{"formula": "aqueous [Ga(OH)2(H2O)4]⁺", "case": "octahedral, singlet", "xc": "B3LYP-D4/C-PCM with 12 explicit outer waters", "mean Ga–OH bond distance [Å]": 1.919, "average Ga–OH₂ bond length [Å]": 2.065, "average number of hydrogen bonds donated to outer-sphere water molecules": 9, "average number of hydrogen bonds accepted from outer-sphere water molecules": 4.7}